First-principles data

According to r2SCAN, orthorhombic PtRh₂Ti₃ (Cmmm, #65) has a N(EF) including spin-orbit coupling of 0.85 per eV per atom and a cohesive energy including spin-orbit coupling of 5.78 eV per atom.
At the r2SCAN+rVV10 level, orthorhombic NSnSr₂ (Cmcm, #63) shows a N(EF) including spin-orbit coupling of 0.24 per eV per atom.